Simulation summary

When an In atom (bonded to 5 O; 3.92 Å from the defect) at an O vacancy holding two H (charge +2; as one H on metal and a hydroxyl; the missing O was bonded to 3 In and 1 Zn; nearest metals In at 2.1 Å, In at 2.3 Å, Zn at 2.3 Å, In at 2.6 Å and Ga at 3.3 Å) in amorphous In-Ga-Zn oxide (In:Ga:Zn = 4:1:1) is calculated with LAK on r2SCAN geometries (remark: such values missed their lab check, which had only other elements; a learned potential made the glass), the ¹¹⁵In nuclear quadrupole coupling constant (C_Q) is -106 MHz.

We ran DFT (r2SCAN) on Hf-doped In2O3 (Ia-3, 4.8×10²⁰ cm⁻³, 1.56% of In sites substituted) (ordered neutral dopants, site CN = 6 (O neighbors), undoped-host lattice (r2SCAN), site sym. 2, w/o SOC) (remark: not checked against measurements; another form is close in energy, and other methods may prefer it) and found that its change in VBM energy due to doping, with the host atom cores as reference is -0.022 eV, its VBM spectral weight is 96 %, its fraction of the valence band edge state on hafnium is 0.0 %, its ΔEC on doping (host-core aligned) is 0.014 eV, its conduction-band-edge spectral weight after doping is 99 % and its Hf contribution to the conduction band minimum is 0.4 %.

When a freestanding [111]-oriented nanowire, 2.41 nm in diameter, of cubic Al (Fm-3m, #225) (resolved by projection on spheres around the atoms, axial current, 300 K, 199 atoms in the 1D unit cell) is calculated with DFT (r2SCAN) (remark: the k-mesh may miscount a channel), the fraction of the ballistic conductance carried by undercoordinated atoms is 39.0 %.

When N on Si's site with added H near the interface of SiO2 on Si0.75Ge0.25(001) strained to Si (depth in Si0.75Ge0.25 = 8.1 Å, relative to interface 1) is calculated with hybrid DFT (HSE06) (remark: one site in one model; one charge is only metastable; the passivant doesn't stay bonded at the defect; this method missed its lab check), the energy of the +1/0 transition level relative to the valence-band edge of Si0.75Ge0.25 is -0.38 eV.